Calculated properties

Within DFT-PBEsol, a (001)-cut slab of Ni4Al (around 7 angstroms thick, outermost aluminum swapped out for indium) is found to have a net magnetic moment of 0.2 μB per atom.